Task: estimate the r²SCAN result for LiCu2Sn (P63/mmc) (r2SCAN structure).
Answer: ρλ along the a axis at constant λ 14.0 ×10⁻¹⁶ Ω m², ρ₀λ product along c (constant mean free path approximation) 12.3 ×10⁻¹⁶ Ω m² and ρλ product (constant mean free path, from the direction-averaged conductivity) 13.4 ×10⁻¹⁶ Ω m²

Task: estimate the r²SCAN result for the recoil ejection of O from the surface of bare rutile GeO2(110) (outermost O atom with 2 O-Ge bonds to the surface, recoil along the outward surface normal, 1.07 nm² cell, 0 K) (remark: not checked against measurements).
Answer: unrelaxed removal energy of neutral O (all atoms fixed) 6.50 eV

Task: estimate the B2GP-PLYP-D3(BJ)//ωB97X-D3(BJ) result for gaseous ZnCl2(PMe3) (name: dichloro(trimethylphosphine)zinc) (remark: not checked against measurements).
Answer: vertical ionisation energy (VIE) 9.35 eV, first adiabatic ionization energy (cation fragmented but still loosely held together) 8.48 eV, adiabatic electron affinity 0.35 eV and vertical photodetachment energy of the anion 1.56 eV

Q: What does ωB97M-V//r2SCAN+rVV10 with a CCSD(T) cluster correction give for the reaction O-H* + O-InMe2* → (O)2InMe* + CH4 (later ligand exchange; following O-H* + InMe3 → O-InMe2* + CH4; the grafted In is bonded to one O of the surface) on amorphous SiO2 with 4.1 OH/nm² (surface cell area 1.45 nm²) (remark: r2SCAN+rVV10 missed its lab check on barriers; one patch of a glass that a learned potential made)?
A: The activation energy E_a is 1.23 eV and the reverse reaction barrier relative to the adsorbed product state is 1.24 eV.

Q: What does r²SCAN give for an In atom (bonded to 5 O at 2.09 to 2.29 Å) in low-density amorphous InGaZnO4 (5.53 g/cm³) (melt-quench model no. 1, without defects) (remark: such values missed their lab check, which had only other elements; a learned potential made the glass; the sign means little, as η is near 1)?
A: The ¹¹⁵In quadrupolar coupling constant C_Q is -261 MHz and the η (EFG) is 0.98.

Task: estimate the optB88-vdW//rev-vdW-DF2 result for the reaction cyclo[CH2CH2CH2CHCH]* → cyclo[CH2CH2CHCHCH]* + H* on Ru(10-15) (remark: the same calculation in rev-vdW-DF2 missed its lab check).
Answer: activation energy from the adsorbed reactant 0.21 eV and E_a,app (from the gas-phase reactant) -1.70 eV

Task: estimate the PBEsol result for a random distribution of interstitial oxygen in tetragonal Al3Ti (I4/mmm, no. 139) (tetragonal D022, 12.0 defects for every 100 host lattice sites).
Answer: typical nearest-neighbor distance d(O–O) 2.61 Å, typical nearest-neighbor distance from O to Ti 2.12 Å, typical nearest-neighbor distance from O to Al 1.83 Å, typical nearest-neighbor distance d(Ti–Ti) 3.75 Å, typical nearest-neighbor distance from Ti to Al 2.67 Å and typical nearest-neighbor distance d(Al–Al) 2.70 Å

Q: What does transition-state theory on r2SCAN+rVV10 give for the reaction SiH2Cl2(g) → SiH2Cl* + Cl* (dissociative adsorption) at the two atoms of one dimer (bare Ge and bare Ge) on otherwise hydrogen-covered Si0.5Ge0.5(001)-(2×1) surface, epitaxially strained to the Si lattice parameter (−2.0%) (surface cell area 2.36 nm²) (remark: this method missed its lab check on barriers; one random arrangement of the alloy)?
A: The base-10 logarithm of the per-site rate (s⁻¹, per free site) of barrier crossing from the gas at 1 Torr and 400 °C is 1.1, the base-10 logarithm of the per-site rate (s⁻¹, per free site) of barrier crossing from the gas at 1 Torr and 600 °C is 1.2, the base-10 logarithm of the per-site rate (s⁻¹, per free site) of barrier crossing from the gas at 1 Torr and 800 °C is 1.3, the base-10 logarithm of the per-site rate (s⁻¹, per free site) of barrier crossing from the gas at 1 Torr and 1000 °C is 1.5, the log10 of the surface reaction rate constant in s⁻¹, starting from the adsorbed state, at 400 °C is 9.0 and the log10 of the surface reaction rate constant in s⁻¹, starting from the adsorbed state, at 600 °C is 9.7.

Q: What does r2SCAN + dilute-defect thermodynamics give for hexagonal Pd2Si (P-62m, no. 189) (off-stoichiometric, +0.2 at.% Si) (remark: this method missed its lab check on diffusion in compounds; the crystal distorts easily, so it may depend on the cell)?
A: The effective activation energy of Pd vacancy diffusion along the c axis at 300 °C (formation + migration) is 1.43 eV, the effective activation energy of Si vacancy diffusion along the c axis at 300 °C (formation + migration) is 1.99 eV, the apparent activation energy for diffusion parallel to c by the Pd interstitial mechanism at 300 °C, formation and migration energies combined is 2.33 eV and the apparent activation energy for diffusion parallel to c by the Si interstitial mechanism at 300 °C, formation and migration energies combined is 0.00 eV.

Task: estimate the B2GP-PLYP-D3(BJ)//ωB97X-D3(BJ) result for gaseous GeFCl (name: chlorofluorogermylene).
Answer: vertical ionisation energy (VIE) 10.99 eV

Q: What does HISS give for oxygen vacancy in amorphous In–Zn–O (In:Zn = 1:2) (sample average) (remark: a learned potential made the glass; not checked against measurements)?
A: The activation energy for long-range migration out of the deepest trap site, charge +2 is 1.34 eV.

Task: estimate the B2GP-PLYP-D3(BJ)//ωB97X-D3(BJ) result for gaseous Ti(NMe2)⁺ (triplet, cation of: (dimethylamido)titanium) (remark: the singlet is spin-contaminated, so the true gap is probably about twice this; an electronic state is unsure).
Answer: singlet–triplet splitting ΔE_ST (singlet minus triplet, no ZPE) 0.39 eV

Q: What does B2GP-PLYP-D3(BJ)//ωB97X-D3(BJ) give for the gas-phase dissociative ionization e⁻ + SiF3(NHMe) → SiF3⁺ + NHMe + 2 e⁻ (remark: not checked against measurements)?
A: The minimum energy thermochemically required for the reaction at 0 K is 13.87 eV.

Q: What does TASK on r2SCAN geometries give for B-substituted Si3Ge (P-4m2, 0.694% of Si atoms replaced, dopant density 2.5×10²⁰ cm⁻³) (ordered alloy, periodic array of neutral dopants, site beside 4 Si, at the undoped r2SCAN lattice, site symmetry -42m, no spin-orbit coupling) (remark: not checked against measurements; another form is close in energy, and other methods may prefer it)?
A: The ε_v − ε_F is 0.165 eV and the CBM position above E_F is 0.897 eV.

Q: What does HISS give for a +2 charged peroxide defect (self-trapped holes) in amorphous indium gallium zinc oxide (In:Ga:Zn = 1:3:6) (within a few Å of a VBM O site, initial bonds: O–Zn 1.83 Å, O–Zn 1.84 Å, O–Zn 1.89 Å) (remark: a learned potential made the glass; not checked against measurements, and a related check on crystals missed; one site in one model)?
A: The transition level ε(+2/0) measured down from the CBM is 2.76 eV and the transition level ε(+2/0) measured from the VBM is 0.88 eV.

Q: What does r2SCAN with HSE06 band edges give for interstitial Ta in HfO2 (P42/nmc) (remark: a lower state may be missing; an unsure finite-size correction; such peaks were too low in GaN)?
A: The peak emission energy E_em for hole capture at charge +3 (if radiative) is 2.84 eV.

Q: What does ωB97M-V/SMD//B3LYP-D4 give for Si-C bond breaking in the Si(CH2SiH3)2F-CH2SiH3 model cluster for SiC or SiCO (etchant: HF, solvent: water) (with 3 extra explicit water molecules and 1 M etchant, via an associative route) (remark: this method missed its lab check)?
A: The electronic energy of the reactant complex relative to the isolated reactants is -26.1 kJ/mol, the ΔE_elec of TS1 (Si–F formation, 2 H transfers) vs. separated reactants is 3.4 kJ/mol, the electronic energy of the intermediate adduct with respect to the isolated reactants is 1.0 kJ/mol, the ΔE‡_elec (separated reactants → TS2, Si–C bond rupture, 2 × H transfer) is 115.6 kJ/mol and the ΔE_elec of the product complex vs. separated reactants is -116.7 kJ/mol.

Task: estimate the HISS result for a Si dangling bond (backed by two Si and one Ge, a model of the Pb1 centre) near the interface of SiO2 on pseudomorphic Si0.5Ge0.5(001) with the in-plane lattice constant of Si (1.0 Å into the Si0.5Ge0.5 from interface 1, Fermi level at the VBM of Si0.5Ge0.5, against H2 molecules) (remark: one site in one model; not checked against measurements).
Answer: defect formation energy from the H-passivated site, charge state +1 1.42 eV, defect formation energy from the H-passivated site, charge state 0 1.13 eV and defect formation energy from the H-passivated site, charge state -1 1.95 eV

Task: estimate the r²SCAN result for a Ga atom (neighbours O at 1.83, 1.84, 1.87 and 1.93 Å; nearest metal Zn at 2.87 Å) in amorphous ternary oxide containing gallium and zinc in a mole ratio of 1 to 5 (melt-quench model no. 1, without defects) (remark: not checked against measurements; a learned potential made the glass).
Answer: initial-state Ga 1s core-level binding energy shift relative to the Ga average in the defect-free film 0.12 eV

Task: estimate the r2SCAN+rVV10 result for the band of the bend of CH bonded to two C (mixed with the C-C stretch of CH bonded to two C; bend of CH bonded to two C and Hf; the 3rd highest in wavenumber of 7 such; one mode per cell) at the reacting site after the step O-H* + Hf(MeCp)2Me(OMe) → O-Hf(MeCp)2(OMe)* + CH4 on hydroxylated α-Al2O3(0001) with a bridging OH density of 15.3 nm⁻² (1.4 nm² supercell) (remark: the product may have lower forms).
Answer: relative weight of the specified vibration in the band 27 %

Task: estimate the HISS result for an O vacancy with added F near the interface of amorphous Al2O3 on β-Ga2O3(-201) (1.1 Å from interface 1 on the amorphous Al2O3 side) (remark: one site in one model; shallow levels aren't counted).
Answer: stable charge across the gap of β-Ga2O3 1 e

Q: What does r2SCAN+rVV10 give for HexSH adsorbed on TiN(111), with a full layer of O in the places of the next N (coverage 0.68 per nm², intact) (remark: an idealized termination)?
A: The net Bader charge of the adsorbate is 0.21 e and the change in work function on adsorption (ΔΦ) is -0.84 eV.

Task: estimate the scalar-relativistic CCSD(T) result for an isolated F⁰–In⁰ atom pair (lowest-energy electronic solution found, vs. two non-interacting atoms) (remark: not checked against measurements).
Answer: potential energy of interaction with the atoms 0.5 Å apart 885.6 eV, potential energy of interaction with the atoms 0.6 Å apart 494.3 eV, potential energy of interaction with the atoms 0.7 Å apart 290.5 eV, potential energy of interaction with the atoms 0.8 Å apart 177.7 eV, potential energy of interaction with the atoms 0.9 Å apart 112.1 eV and potential energy of interaction with the atoms 1 Å apart 71.28 eV

Task: estimate the HSE06 (relaxed in HSE06) result for interstitial hydrogen in amorphous indium gallium zinc oxide (In:Ga:Zn = 4:2:3) (N = 168 atoms, sample 3, E_F − E_CBM = 0, with respect to ½H2) (remark: a learned potential made the glass; not checked against measurements).
Answer: formation energy E^f[X^q] of the lowest-energy site, q = +1 -1.30 eV and lowest formation energy over sites at charge -1, considering only hydride configurations at -1 -0.14 eV

Task: estimate the DD-r2SCAN result for a Ru_{Al} center in wurtzite AlN (minimum-energy configuration at every charge state) (remark: not checked against measurements).
Answer: transition level ε(+1/0) measured from the VBM 3.17 eV, pressure derivative of the (+1/0) level position above the valence-band maximum 7 meV/GPa and pressure coefficient of the energy separation from the (+1/0) level up to the CBM 36 meV/GPa

Q: What does transition-state theory with Eckart tunneling on ωB97M-V//ωB97X-D3(BJ) give for the bimolecular gas-phase exchange HfCl4 + SiH2Cl2 → HfHCl3 + SiHCl3 (remark: not checked against measurements; a lower saddle may exist)?
A: The log10 k_HPL at 100 °C (k in cm³/molecule/s) is -30.1, the log10 k_HPL at 200 °C (k in cm³/molecule/s) is -26.9, the log10 k_HPL at 300 °C (k in cm³/molecule/s) is -24.8 and the log10 k_HPL at 400 °C (k in cm³/molecule/s) is -23.4.

Task: estimate the RPBE on rescaled PBEsol geometries result for the (320) surface of cubic Cu (Fm-3m, no. 225) (vicinal to (110), no surface reconstruction) (remark: not checked against measurements).
Answer: work function Φ 4.14 eV
Measurements on Cu (Fm-3m) find a work function of 4.48 eV.

Q: What does transition-state theory on HSE06-D3(BJ)//r2SCAN+rVV10 give for the reaction Si-H* + HfCp2Cl2 → Si-Cl* + HfH(C5H5)2Cl (HfCp2Cl2 = dichlorobis(cyclopentadienyl)hafnium) on Si(100)-(2×1), with one H on each dimer atom (1.18 nm² cell, gas at 10 Pa) (remark: r2SCAN+rVV10 missed its lab check on sticking probabilities)?
A: The log10 of the net rate per site in s⁻¹ at 150 °C, ignoring competing reactions is -8.9, the log10 of the net rate per site in s⁻¹ at 250 °C, ignoring competing reactions is -7.5, the log10 of the net rate per site in s⁻¹ at 350 °C, ignoring competing reactions is -6.5 and the log10 of the net rate per site in s⁻¹ at 450 °C, ignoring competing reactions is -5.8.

Q: What does DD-PBE0 on HSE06 geometries give for the C_{Si}-O_{N} associate in β-N4Si3 (P63/m, no. 176) (charge -2, spin 1/2, on the N site with 3 Si at a mean 1.74 Å, about C1 symmetry, nucleus: Si with 4 N at 1.71 to 1.74 Å, 2.51 Å from the atom with the most spin) (remark: the isotropic part lacks core polarization)?
A: The A_iso(²⁹Si) is -63.2 MHz and the ²⁹Si anisotropic HFCC A_aniso (A∥ = A_iso + 2A_aniso) is -3.79 MHz.

Task: estimate the ωB97X-D3(BJ) result for gaseous PtS⁻ (doublet, anion of: platinum monosulfide).
Answer: ZPE 0.030 eV and harmonic vibrational frequency 484 cm^-1

Q: What does DD-r2SCAN give for Re on Si's site in 4H-SiC (P63mc) (on the quasi-cubic site of Si, net spin 2 μB at charge +1 and 1 μB at charge 0)?
A: The transition level ε(+1/0) measured from the VBM is 2.18 eV and the donor ionization energy (+1/0) is 1.32 eV.

Q: What does PBEsol with a finer k-mesh on r2SCAN+rVV10 geometries give for a metal–ferroelectric–metal stack (P4mm PbTiO3 (001) film, VN (001) electrodes, short-circuited) (17 cation planes thick, ending in PbO, rock-salt VN strained to fit the film, abrupt single-domain model) (remark: the same calculation in r2SCAN+rVV10 missed its lab check; the electrode is strained by up to 5.3%; carriers spilled into the film in r2SCAN+rVV10, so barriers and fields reflect a pinned band edge, not the interface; includes any change in the interface's bonding)?
A: The Φ_n(P away from electrode) − Φ_n(P toward electrode) is -0.07 eV.